Simulation summary

PET-OMAD-S (machine-learned potential) run on VAuZn2 in #123, (110) surface plane, 7.7 Å film finished: γ_surf = 1.55 J m-2
DFT (PBE) run on In2SbBi in #99, Sn on the Sb site (Sn(Sb)), 12.5% Sn finished: density of states N(E) averaged over approximately E_F ± 0.4 eV = 0.348 states/eV per atom
DFT (PBEsol) run on PbTiCl6 in #146, 2D slab, 1 layer (remark: doubtful) finished: ionisation energy = 7.56 eV
HSE06 hybrid DFT run on Al5PAs4 in I-4m2, (100) surface, 8.0 Å film finished: calculated bandgap energy = 1.83 eV